LaLu₅Sc₂O₁₂ in Cm
functional: PBE
remark: doubtful
hole effective mass (harmonic mean over directions): 2.286 mₑ

HfTi₂Si₃O₁₂ in P1
functional: PBEsol
remark: doubtful
hole effective mass (harmonic mean over directions): 3.073 mₑ

ZrNCl (zirconium nitride chloride) in R-3m
functional: LDA
hole effective mass (harmonic mean over directions): 0.895 mₑ

ordered W₀.₅Mo₀.₅S₂ in Cm, 2D form, 1 layer
functional: r2SCAN+D3(BJ)
remark: doubtful
hole effective mass (harmonic mean over directions): 2.627 mₑ

Y2ScIn3AlGaN8 in Cm
functional: LDA
remark: doubtful
hole effective mass (harmonic mean over directions): 0.571 mₑ

TaNbV2Se10 in Cm
functional: LDA
remark: doubtful: the gap is so narrow that the bands may be inverted
hole effective mass (harmonic mean over directions): 1.586 mₑ

Hf₂Ti₄SiGeO₁₆ in I222
functional: revTPSS
remark: doubtful
hole effective mass (harmonic mean over directions): 2.001 mₑ

Bi₂Te₂S in R3m
functional: LDA
hole effective mass (harmonic mean over directions): 0.083 mₑ

LuGaAl₂O₆ in R3
functional: mBJ
remark: doubtful
hole effective mass (harmonic mean over directions): 3.304 mₑ

Bi₃SbSe₂Te₄ in Pm
functional: GLLB-SC
hole effective mass (harmonic mean over directions): 0.096 mₑ

ordered Sn₀.₀₅Ge₀.₀₅Si₀.₉ in Cm
functional: BLYP
hole effective mass (harmonic mean over directions): 0.237 mₑ

HfSiC₂ in P3m1
functional: PBE
hole effective mass (harmonic mean over directions): 1.045 mₑ